Computed values

We ran r²SCAN+D3(BJ) on rock-salt SiC (remark: doubtful: it includes the strain energy of another functional's geometry) and found that its E − E(P3m1) is 801.8 meV/atom.